Calculated properties

According to r2SCAN, Pt₂NiAl (Fm-3m) has a volume per atom of 13.6 A^3/atom.